compound  symmetry  functional  WF [eV]
tetragonal Al₃CdSb₄(101) surface  I4̄2m, #121  DFT (r2SCAN)  4.62